Simulation summary

DFT-PBEsol predicts that calcium-site strontium (SrCa) in Ca2YPt9 (C2/m) (1 in 6) has a density of states within about 0.4 eV of the Fermi energy of 0.625 states/eV per atom.
rVV10 gives sulfur-site selenium (SeS) (next to 2 Mo and 1 Zr) in ordered ZrW0.5Mo0.5S4 (Pmm2) (1 in 16) a density of states within about 0.4 eV of the Fermi energy of 0.594 states/eV per atom.
rev-vdW-DF2 gives Hf substituting for Zr in ScZr2Al (P4/mmm) (6.25% Hf) a density of states within about 0.4 eV of the Fermi energy of 0.966 states/eV per atom.
DFT (LDA) gives a neutral yttrium vacancy (VY) in MgLa2Y (C2/m) (32-atom cell) a density of states within about 0.4 eV of the Fermi energy of 1.258 states/eV per atom.
DFT-HSE06 predicts that a neutral nickel antisite on the gallium site (NiGa) (4-fold site) in Y2Ni4Ga3Si (P-4m2) (30-atom cell) has a density of states within about 0.4 eV of the Fermi energy of 0.491 states/eV per atom.
DFT-PBEsol predicts that Pd substituting for Rh (11-fold site) in TiRh5As (P4/mmm) (1 in 20) (remark: doubtful: the average over energy may be far from the value at the Fermi level itself, and can even change the other way) has a density of states within about 0.4 eV of the Fermi energy of 0.782 states/eV per atom.
DFT-HSE06 predicts that V3Ga2N (P4132) has a density of states within about 0.4 eV of the Fermi energy of 0.386 states/eV per atom.
DFT (LDA) gives a neutral Ni vacancy in ZrNi4P2 (P42/mnm) (28-atom cell) a density of states within about 0.4 eV of the Fermi energy of 0.723 states/eV per atom.
DFT-PBEsol predicts that strontium-site sodium (NaSr) in Sr2Zn7Al (C222) (1 in 6) has a density of states within about 0.4 eV of the Fermi energy of 0.457 states/eV per atom.
DFT-HSE06 predicts that Sn substituting for Hf in Ca3Hf2TaN6 (C2/m) (1 in 6) has a density of states within about 0.4 eV of the Fermi energy of 0.139 states/eV per atom.
r2SCAN+SOC predicts that a neutral tellurium vacancy (VTe) (site 1 of 3) in PdTa2Te6 (C2/m) (27-atom cell) has a density of states within about 0.4 eV of the Fermi energy of 0.382 states/eV per atom.
TM gives Ni4GeSi (P4mm) a density of states within about 0.4 eV of the Fermi energy of 0.310 states/eV per atom.